As1 K1 Li1 Na1 (P-3m1); HSE06; lattice thermal conductivity along the a axis at 300 K from the Boltzmann transport equation with HSE06: 1.85 W m⁻¹ K⁻¹; HSE06 phonon thermal conductivity in the b direction at 300 K from Boltzmann transport theory: 1.85 W m⁻¹ K⁻¹; c-axis lattice thermal conductivity at 300 K from the Boltzmann transport equation with HSE06: 1.30 W m⁻¹ K⁻¹; Λ at κ_cum/κ_L = 0.5 (HSE06 phonon BTE, 300 K): 9.4 nm; average isotopically pure lattice thermal conductivity at 300 K (BTE, HSE06): 1.68 W m⁻¹ K⁻¹; τ_4ph⁻¹/τ_tot⁻¹ for heat-carrying phonons at T = 300 K (HSE06, Boltzmann equation): 11.8 %
Cu5 O8 Zn1 (I-4m2); HSE06 (remark: without scattering by spins); lattice thermal conductivity along the a axis at 300 K from the Boltzmann transport equation with HSE06: 11.80 W m⁻¹ K⁻¹; HSE06 phonon thermal conductivity in the b direction at 300 K from Boltzmann transport theory: 11.80 W m⁻¹ K⁻¹; c-axis lattice thermal conductivity at 300 K from the Boltzmann transport equation with HSE06: 9.01 W m⁻¹ K⁻¹; average isotopically pure lattice thermal conductivity at 300 K (BTE, HSE06): 11.02 W m⁻¹ K⁻¹; lattice thermal conductivity along the most conductive direction at 300 K from the Boltzmann transport equation with HSE06: 11.80 W m⁻¹ K⁻¹
Cs4BaSr3As4O12 (P3); HSE06; lattice thermal conductivity along the a axis at 300 K from the Boltzmann transport equation with HSE06: 1.04 W m⁻¹ K⁻¹; HSE06 phonon thermal conductivity in the b direction at 300 K from Boltzmann transport theory: 1.04 W m⁻¹ K⁻¹; c-axis lattice thermal conductivity at 300 K from the Boltzmann transport equation with HSE06: 0.43 W m⁻¹ K⁻¹; Λ at κ_cum/κ_L = 0.5 (HSE06 phonon BTE, 300 K): 19.8 nm; average isotopically pure lattice thermal conductivity at 300 K (BTE, HSE06): 0.84 W m⁻¹ K⁻¹; τ_4ph⁻¹/τ_tot⁻¹ for heat-carrying phonons at T = 300 K (HSE06, Boltzmann equation): 12.6 %
alpha-Ga4GeO8; HSE06; lattice thermal conductivity along the a axis at 300 K from the Boltzmann transport equation with HSE06: 9.29 W m⁻¹ K⁻¹; HSE06 phonon thermal conductivity in the b direction at 300 K from Boltzmann transport theory: 22.15 W m⁻¹ K⁻¹; c-axis lattice thermal conductivity at 300 K from the Boltzmann transport equation with HSE06: 12.63 W m⁻¹ K⁻¹; Λ at κ_cum/κ_L = 0.5 (HSE06 phonon BTE, 300 K): 56.5 nm; average isotopically pure lattice thermal conductivity at 300 K (BTE, HSE06): 15.09 W m⁻¹ K⁻¹; τ_4ph⁻¹/τ_tot⁻¹ for heat-carrying phonons at T = 300 K (HSE06, Boltzmann equation): 4.5 %